According to HSE06, Ba9(AsO5)(AsO4)5 (P1) has a theoretical band gap of 5.70 eV.

According to HSE06, černýite (CdCu2S4Sn) has a theoretical band gap of 1.09 eV. In experiments on CdCu2S4Sn (I-42m), the band gap is 1.4 eV (tetragonal).

According to HSE06, B9Cr2P13 (P3m1) has a theoretical band gap of 0.00 eV.

At the r2SCAN level, LiNi5Sn3 (P6322) shows a theoretical band gap of 0.00 eV.

At the HSE06 level, C18CuK4N18O18Rb13 (C2) shows a theoretical band gap of 4.94 eV.

At the r2SCAN level, Pd6GaO8 (Fm-3m) shows a theoretical band gap of 0.00 eV.

According to r2SCAN, LiSbF6 (R-3) has a theoretical band gap of 6.26 eV.

According to r2SCAN, B7Ga24N32Nb (P1) has a theoretical band gap of 1.01 eV.

According to r2SCAN+rVV10, Mg3In2Cl8 (P-3m1) has a theoretical band gap of 3.20 eV.

At the G0W0 with spin-orbit coupling level, ordered AlSb0.5As0.5 (P63mc) shows a theoretical band gap of 1.20 eV.

At the r2SCAN level, Bi4MgO9 (P2/c) shows a theoretical band gap of 1.58 eV.

According to HSE06, ordered Cd0.5Zn0.5As2 (P21/c) has a theoretical band gap of 0.95 eV.